Within DFT (PBEsol), Cu4Pd3 (space group Immm, no. 71) (on the lattice of Pd3Au4) is found to have a density of states within about 0.2 eV of the Fermi energy of 0.482 states/eV per atom.